Simulation summary

Formula	Symmetry	Theory	Remark	Formation energy [eV/atom]
Sc2CoAs	Amm2	WC	doubtful: it includes the strain energy of another functional's geometry	-0.83
La$_{4}$Co$_{3}$Zn	Pmm2	DFT-PBEsol	-	-0.09